Calculated properties

With MACE-MPA-0 (machine-learned potential), we obtain for K$_{2}$Mn$_{2}$PAs in #99 (remark: doubtful: it relaxed to a cell whose proportions differ from the given one's by over 8%; without LO-TO splitting) a highest phonon wavenumber at q = 0 (without LO–TO splitting) of 333 cm-1. Calculations on LaSnAlTiO$_{6}$ in #216 (-2.4% uniaxial strain along [001]) with PET-OMAD-S (machine-learned potential) yield a cell volume per atom of 11 Å³ per atom. With PBE, we obtain for SrMgF$_{4}$ in #166 (remark: without LO-TO splitting) a highest phonon wavenumber at q = 0 (without LO–TO splitting) of 374 cm-1. In the lab, CaTiO3 (perovskite, Pnma) shows a bulk modulus of 177 GPa (adiabatic aggregate value). With PBE, we obtain for CaTiO3 in Pm-3m (on the lattice of SrTiO3) an incompressibility of 147 GPa. With PBEsol, we obtain for K$_{2}$W$_{3}$O$_{9}$ in #164 (-1% uniaxial strain along [11-20]) a cell volume per atom of 13 Å³ per atom. Calculations on Ti$_{2}$Pt$_{2}$GeSi in #115 with r2SCAN (remark: doubtful) yield an average ε$_{∞}$ of 16.87 and an isotropically averaged refractive index n(λ → ∞) of 4.107. Calculations on ordered Cd$_{0.8}$Hg$_{0.2}$Te in #44 (+1.5% uniaxial strain along [100], other dimensions held) with PBEsol (remark: doubtful: the gap is so narrow that the bands may be inverted) yield a harmonic mean of the directional hole effective masses of 0.094 m_0. Calculations on Pb$_{2}$HfTiO$_{6}$ in #123 with TPSS (remark: doubtful) yield a harmonic mean of the directional hole effective masses of 0.452 m_0.